Calculated properties

r²SCAN+rVV10 predicts that the reaction Si-O + HF → Si-F + H-O of one molecule with one Si-O bond in densified amorphous SiO2 (at one 1.63 Å bond picked as typical, with the attacked Si bonded to 4 O, and the leaving O to 2 Si at an angle of 148° to the bond, with the molecule beside it, before it reacts) (remark: the glass is a bond-switching model) has a distance of the departing oxygen atom from the attacked silicon atom of 1.67 angstrom, a distance between the attacked Si and the F of the molecule of 2.55 angstrom, a r(F_mol···H_transferred) of 0.97 angstrom and an O···H distance (leaving atom to transferred atom) of 1.55 angstrom.
PBEsol predicts that perovskite-type SrTiO3 in which barium replaces 1 of the strontium atoms in 4 formula units ((001) film at +1% biaxial strain, space group Pmm2, pseudocubic axes a ≤ b) (remark: not checked against measurements; for one orientation of the dopants; its symmetry isn't settled) has a lattice constant a of 3.957 angstrom, a lattice constant b of 3.957 angstrom, a c-axis lattice constant of 3.884 angstrom, a volume per f.u. of 60.81 Å3 and an average cation–anion–cation bond angle between linked octahedra of 173.3 °.
r2SCAN gives the hydrogen-nitrogen pair (H_i–N_i) in Si (elemental silicon) (charge state 0, C1 symmetry) (remark: the structure may be metastable in r2SCAN) a defect bond length d_N-H from a single-k-point calculation in the 64-site supercell of 1.015 angstrom and a net integrated spin magnetization of 0 μB.
one-shot HSE06 on r²SCAN+rVV10 orbitals and geometries predicts that an unsupported 6-cation-layer (100) slab cleaved from ferroelectric o-HfO2 (Pca21) (polar axis c, 1×2 cell, bare, doped with 2 N for O and 1 O vacancy per 51 Å² cell, dopants in the outermost cation layer) (remark: not checked against measurements; the doped film is only metastable; the k-mesh can miss a band edge) has an ionization energy (IE) on the side nearer the dopant atoms of 7.69 eV, an ionization potential on the side away from the dopants of 7.95 eV, a χ (dopant-side surface) of 2.63 eV, an electron affinity of the far surface of 2.89 eV and a theoretical band gap (counting any surface states) of 5.1 eV.
r²SCAN+rVV10 predicts that the reaction HBr(g) → Br(surface) + 1/2 H2(g) on Br/Ru(0001) with 11.9 Br atoms nm⁻² adsorbed on the originally clean surface (surface area of 0.76 nm² per cell) (remark: this method missed its lab check; a rebuilt layer, which a real surface needn't reach) has a mean ΔE_rxn from zero up to this coverage of -1.09 eV.
RPBE//rev-vdW-DF2 predicts that Si2 adsorbed on the Ir(211) surface (remark: the same calculation in rev-vdW-DF2 missed its lab check; some starts fell apart, so it may be short-lived) has a formation energy referenced to gas-phase SiH4 and H2 of -2.79 eV.
ωB97M-V/SMD//B3LYP-D4 gives Si-H bond cleavage in SiH2(GeH3)-H (a cluster model of SiGe) by F⁻ in aqueous solution (3 additional explicit H₂O, etchant at 1 mol L⁻¹, associative reaction path) (remark: this method missed its lab check; the change with temperature is unreliable) a free energy of activation ΔG_act (80 °C, max. rise from reactants or any prior minimum) of 125.8 kJ/mol and a log10 of the Eyring rate constant per bond (s⁻¹) at 80 °C and 1 M etchant of -5.7.
r²SCAN on r²SCAN+rVV10 geometries gives an isolated slab with 8 metal-atom layers built from bulk P42/nmc ZrO2 in the (100) orientation (3.6 x 3.6 x 5.2 Å reference cell for hkl, uncovered surfaces) (remark: not checked against measurements) a bulk energy of the parent phase with respect to monoclinic P21/c bulk of 79.8 meV per cation.
PBEsol predicts that the Σ83 (119)[1-10] symmetric tilt grain boundary in fcc Cu (remark: the same calculation in r2SCAN missed its lab check; may depend on the cell's size) has a γGB of 0.742 J/m^2.
PBEsol (partly with r²SCAN force constants) + T-matrix and Boltzmann transport predicts that a potassium dopant on a gallium site (KGa) in GaN (gallium(III) nitride) (-2 charge state, 1 × 10²⁰ defects per cm³, excluding scattering by free carriers, isotropic average) (remark: the same calculation in r2SCAN missed its lab check on dopants that give free carriers; the defect's scattering is probably a little low) has a phonon thermal conductivity degradation (T = 300 K) of 59 % and an increase in thermal resistivity at 300 K of 6.5 m K/kW.
binary-encounter-Bethe (BEB) theory on Hartree-Fock orbitals with an ωB97M-V threshold predicts that gaseous ZnMe(CH2Ph) (name: (benzyl)(methyl)zinc) (remark: not checked against measurements) has a total ionization cross section at an incident electron energy of 8 eV of 0.0111 Å², a total ionization cross section at an incident electron energy of 10 eV of 0.669 Å², a total ionization cross section at an incident electron energy of 12 eV of 1.68 Å², a total ionization cross section at an incident electron energy of 15 eV of 3.76 Å², a total ionization cross section at an incident electron energy of 20 eV of 8.15 Å² and a total ionization cross section at an incident electron energy of 30 eV of 14.5 Å².
LAK + Landauer transport gives the two-terminal structure with hcp Ru(0001) leads joined by a B1-phase TaN(001) film of 4 atomic planes (lowest layer named first, shared in-plane supercell holding 15:10:15 surface cells, peak strain 1.8%, angle between close-packed rows across the lower interface 4°, across the upper 4°) (remark: the same calculation in r2SCAN missed its lab check on sharp joins of pure metals; an idealized interface) a resistance-area product of 6.57 fΩ m², a mean electron reflection probability of 91.7 % and a Landauer conductance per unit area of 0.1396 ×10¹⁵ S/m².
RPBE-D3//r²SCAN+rVV10 gives atomic H adsorbed on bare Si0.5Ge0.5(100), with buckled dimers (p(2×2)) (areal density of adsorbates: 0.82 nm⁻²) (remark: the same calculation in r2SCAN+rVV10 missed its lab check; one random arrangement of the alloy) an E_slab+ads − E_slab − E_ads,free of -2.75 eV and an Ead referenced to 0.5 H2 of -0.47 eV.
r²SCAN+rVV10//rev-vdW-DF2 gives CH2CHCH2(ads) → CH2CHCH(ads) + H(ads) on IrAl(110) with mixed Al/Ir termination (remark: not checked against measurements) an energy of reaction with all species adsorbed separately of 0.22 eV.
DLPNO-CCSD(T)/CBS//B3LYP-D4 plus ωB97M-V/SMD solvation with no outer waters predicts that the aqueous equilibrium [WO2(O2)(OH)]⁻ + H2O2 ⇌ [WO(O2)2(OH)(H2O)]⁻ (ligand, in any protonation state: peroxide) (remark: not checked against measurements, and ωB97M-V/SMD's mean absolute error on binding constants is 8.1 log units) has a log_10 K (25 °C) of 5.2.
PBEsol gives Pca2_1 ZrO2:(Gd,Sc) with 6.25% Gd and 6.25% Sc on the cation sublattice and 3.12% charge-compensating V_O on the O sublattice (zero external stress, one Zr28Gd2Sc2O62 SQS supercell, one domain, index 1 for the long axis and 3 for the polar axis, pointing along P relative to fluorite) (remark: not checked against measurements; a more distorted form of the stress-free polar phase is lower) a stiffness coefficient C11 of 331 GPa, a stiffness coefficient C22 of 354 GPa, a stiffness coefficient C33 of 362 GPa, a stiffness coefficient C23 of 126 GPa, a stiffness coefficient C13 of 116 GPa and a stiffness coefficient C12 of 140 GPa.
RPBE//rev-vdW-DF2 predicts that the reaction MoCp2Cl2* + Zn* → MoCp2Cl* + ZnCl* on Mo(110) (remark: the path may rise further; the barrier may be far too high, as the path may not begin at the reactant's lowest pose; only an estimate, as no saddle converged) has an activation barrier from reactants adsorbed at infinite separation of 1.94 eV.
LDA gives Sc-alloyed layered hexagonal GaN (buckling fixed at zero) with an overall Sc cation fraction of 16.7% and layer-by-layer dopant filling of contiguous basal planes (Ga40Sc8N48 periodic cell, no epitaxial constraint, relaxed lattice) an a of 3.367 angstrom and a c-axis lattice parameter of 4.515 angstrom.
PBE0-D3(BJ) gives the gas-phase reaction AsMe2(NiPr2) → AsMe2 + NiPr2 (remark: not checked against measurements) a bond dissociation enthalpy, ΔH_298 of 219.7 kJ/mol and a reaction entropy change at 298 K, 1 bar of 199 J/(mol K).
HSE06-D3(BJ)//r²SCAN+rVV10 predicts that the reaction [C8H17S]* + MoCl5 → Cl* + [C8H17S]MoCl4 at a full inhibitor layer of 1-octanethiol (bound by OctSH + OH* → C8H17S* + H2O; 4.5 per nm²), less one molecule per cell, on a-Al2O3 slab with 7.2 surface OH per nm² (A = 1.11 nm² per cell) (remark: not checked against measurements; in the adsorbed product the ligand only bridges to the surface; one patch of a glass that a learned potential made; the slab has a lower form) has an energy of the adsorbed products relative to the separated reactants of -1.79 eV.
r²SCAN+rVV10 predicts that a surface Ru atom (bonded to 6 Al and 4 Ru, and to N and Al of the adsorbate; 0.2 Å above the adsorbate-free surface's top heavy atom; one of 2 alike) beside intact adsorbed Al(NMe2)3 on clean (110) surface of RuAl (adsorbed at an areal density of 1.00/nm²) has a min. Ru-Al bond distance of 2.58 angstrom, a distance from Ru to its farthest bonded Al neighbor of 2.71 angstrom, a shortest Ru-Ru bond distance of 2.92 angstrom, an upper end of the Ru–Ru bond-length range of 3.12 angstrom, a r(Ru_surf–N_ads) of 2.28 angstrom and a r(Ru_surf–Al_ads) of 2.64 angstrom.
HSE06-D3(BJ)//r²SCAN+rVV10 gives the reaction MoO2Cl2 → MoO2Cl* + Cl* on amorphous MoO3 with 4.1 × 10¹⁴ OH/cm² (model of Mo native oxide) (A = 1.46 nm² per cell) (remark: not checked against measurements; one patch of a glass that a learned potential made; the product isn't quite the equation's) an energy of the adsorbed products relative to the separated reactants of -0.40 eV.
BEEF-vdW on rescaled rev-vdW-DF2 geometries predicts that Ge substituting for one Ir atom at a depth of 0.8 Å in Si-terminated IrSi(011) (Ge relaxes to an off-site position, axes chosen so that b < a < c) (remark: the same calculation in rev-vdW-DF2 missed its lab check on pure metals; metastable, as the impurity lies lower away from the site) has an E_f(Ge_Ir) with respect to solid Ge and Ir of 0.92 eV.
PBEsol predicts that an W(100) substrate with a pseudomorphic Os coating (remark: the same calculation in r2SCAN+rVV10 missed its lab check on wetting) has a formation energy per atom of monolayer 1 relative to the unstrained bulk metal (negative = wetting) of -0.40 eV, a per-atom energy of added monolayer 2 with the unstrained bulk metal as zero of 1.22 eV, a per-atom energy of added monolayer 3 with the unstrained bulk metal as zero of 0.81 eV, a difference in surface energy between the 1 ML-covered and clean substrate, film atoms referenced to the bulk metal of -0.65 J/m^2, a mean adatom binding energy in the first ML, gas-phase atom reference (positive = bound) of 9.86 eV and a burial energy per atom of the first monolayer, below the substrate's top layer of 0.86 eV.